Simulation summary

According to LDA, HfO$_{2}$, tetragonal, S.G. P42/nmc, cation sites 12.5% Gd and 12.5% Nb (no applied stress, one SQS realization with cell contents Hf$_{24}$Gd$_{4}$Nb$_{4}$O$_{64}$) (remark: the same calculation in r2SCAN+rVV10 missed its lab check; the tetragonal cell is distorted, and is tetragonal only on average) has a mean static relative permittivity at constant strain of 35.3, a smallest principal static relative permittivity, strain-clamped of 24.4, a middle eigenvalue of the static dielectric tensor at fixed strain of 37.8 and a maximum principal value of the clamped static dielectric tensor (constant strain) of 43.8.
According to binary-encounter-Bethe (BEB) theory on Hartree-Fock orbitals with an ωB97M-V threshold, gaseous SnMe3(OCH2CF3) (name: trimethyl(2,2,2-trifluoroethoxo)tin) (remark: not checked against measurements) has a Maxwellian-averaged ionization rate coefficient at an electron temperature of 2 eV of 2.8e-16 m³/s, a Maxwellian-averaged ionization rate coefficient at an electron temperature of 3 eV of 2.5e-15 m³/s, a Maxwellian-averaged ionization rate coefficient at an electron temperature of 5 eV of 1.9e-14 m³/s and a Maxwellian-averaged ionization rate coefficient at an electron temperature of 10 eV of 1.1e-13 m³/s.
At the r2SCAN on r2SCAN+rVV10 geometries level, the reaction P-O + H2O → P-OH + H-O of one molecule with one P-O bond in BPSG oxide with atomic ratios B/Si = 3/14 and P/Si = 2/14 (simulation cell Si$_{28}$B$_{6}$P$_{4}$O$_{75}$) (single site picked for low TS energy, d(P–O) = 1.58 Å, attacked P coordination 4 O, leaving O coordination 1 P + 1 Si, ∠P–O–Si = 131°) (remark: barely checked against measurements; the glass is a bond-switching model; other bonds change too; probably about 0.2 eV too low, to judge by coupled cluster on molecules; the highest of 3 saddles; the H passes by way of another atom; includes the molecule's move from another atom, where it may react more easily; a higher saddle may lie on the way) shows a ΔE‡ relative to the molecule's lowest minimum beside the bond of 1.25 eV.
According to r2SCAN+rVV10, wurtzite AlN co-doped with Li (16.7% of cation sites) and P (16.7% of cation sites) (no applied stress, one SQS realization with cell contents Al$_{32}$Li$_{8}$P$_{8}$N$_{48}$) has an ECN of N of 3.2 and an average bond distance of N to its bonded neighbors of 1.804 angstrom.